an O vacancy near the interface of SiO2 on the polar faces of GaN, 2.5 Å into the amorphous SiO2 from interface 1, the Ga face, (0001), of GaN against SiO2 by TASK (remark: one site in one model; a metastable level in HSE06; the defect moves or rebonds away from this site; the same calculation in HSE06 missed its lab check) → Fermi level position above the GaN VBM where the stable charge state changes between +2 and +1 2.04 eV
a Ga vacancy near the interface of pseudomorphic Al0.5Ga0.5N on GaN(0001), 4.2 Å into the GaN from interface 2, the N face, (000-1), of GaN against Al0.5Ga0.5N, at a site bonded to 4 N by TASK (remark: one site in one model; one charge is only metastable; the defect moves or rebonds away from this site; the same calculation in HSE06 missed its lab check) → Fermi level position above the GaN VBM where the stable charge state changes between +4 and +3 -0.41 eV
N vacancy near the interface of Si3N4 on the polar faces of GaN, 6.0-Å depth in GaN relative to interface 2, (000-1) (N-polar) GaN face adjoining Si3N4, bonded to 4 Ga atoms by HISS (remark: one site in one model; a metastable level in HSE06; the same calculation in HSE06 missed its lab check) → Fermi level position above the GaN VBM where the stable charge state changes between +3 and +2 0.86 eV, Fermi level position above the GaN VBM where the stable charge state changes between +2 and +1 0.82 eV
interstitial O near the interface of HfO2 on GaN(0001), 3.5 Å into the amorphous HfO2 from interface 1, the Ga face, (0001), of GaN against HfO2, bonded to 3 Hf + 1 O at charge 0, bonded to 4 Hf at charge -2 by HSE06 (remark: one site in one model; a metastable level; includes a wider rearrangement of the stack; not converged with the cell's size; this method missed its lab check) → Fermi level position above the GaN VBM where the stable charge state changes between 0 and -1 1.24 eV, E_CBM(GaN) − ε(0/-1) 1.97 eV, (0/-1) charge transition level above the a-HfO2 VBM 2.12 eV, (0/-1) charge transition level below the CBM of amorphous HfO2 3.44 eV, Fermi level position above the GaN VBM where the stable charge state changes between -1 and -2 0.12 eV, E_CBM(GaN) − ε(-1/-2) 3.09 eV
gallium vacancy near the interface of Al2SiO5 with the (0001) surface of GaN, 3.5 Å into the GaN from its (0001) gallium-face interface with Al2SiO5 (interface 1) by HISS (remark: one site in one model; a metastable level in HSE06; the same calculation in HSE06 missed its lab check) → Fermi level position above the GaN VBM where the stable charge state changes between 0 and -1 2.03 eV, Fermi level position above the GaN VBM where the stable charge state changes between -1 and -2 2.34 eV
O vacancy with 2 N in place of 2 O beside it near the interface of Al2O3 on GaN(0001), interface 1 between GaN (Ga face, (0001)) and amorphous Al2O3, 0.8 Å into the Al2O3 by r²SCAN (remark: one site in one model; a metastable level in HSE06; the glass itself may hold the carrier; the defect moves or rebonds away from this site; includes a wider rearrangement of the stack; the same calculation in HSE06 missed its lab check) → Fermi level position above the GaN VBM where the stable charge state changes between +1 and 0 0.04 eV